compound & symmetry & functional & result \\
\hline
ordered In₀.₅Ga₀.₅Se₀.₂₅S₀.₅Te₀.₂₅ & Cm, monoclinic & r2SCAN+D3(BJ) & hole eff. mass (directional harmonic avg.) 0.312 mₑ; Γ-point frequency of the computational cell's topmost phonon branch 324.5 cm-1; enthalpy of mixing ΔH_mix from the Cm end members In₂Ga₂Se₃Te and In₂Ga₂S₃Te -0.456 meV atom⁻¹ \\
Ga₅BP₆ & Pmm2, orthorhombic & DFT-PBEsol & hole eff. mass (directional harmonic avg.) 0.227 mₑ; Hill shear modulus 60.09 GPa; modulus of elasticity (Hill average) 148.3 GPa; Poisson's ratio (Voigt–Reuss–Hill average) 0.234; estimated Vickers hardness (empirical correlation) 9.074 GPa \\
gallium orthovanadate & Cmcm, orthorhombic & DFT-r2SCAN & hole eff. mass (directional harmonic avg.) 1.797 mₑ; Γ-point frequency of the computational cell's topmost phonon branch 970.4 cm-1 \\
ordered AlGaS₂.₅Se₀.₅ & C2, monoclinic & MS-B86bl & hole eff. mass (directional harmonic avg.) 0.644 mₑ \\